orthorhombic nickel trialuminide (space group Cmmm), neutral point defect V_Al (next to 8 Al and 4 Ni), Ni-rich limit, 32-atom supercell; AM05 (remark: doubtful: it includes the strain energy of another functional's geometry); formation enthalpy 0.78 eV
orthorhombic Ge2SiSn (space group Fmm2), (010)-oriented surface, film thickness: 9.9 Å, termination: H; PBEsol; computed smallest direct gap 0.745 eV
FeNiB2 (space group Pmn21); r2SCAN (remark: doubtful: it includes the strain energy of another functional's geometry); E_f -0.21 eV per atom
orthorhombic FeMo (space group Cmme), (010)-oriented surface, 8.3 Å thick; PBE; E_vac − E_F 4.54 eV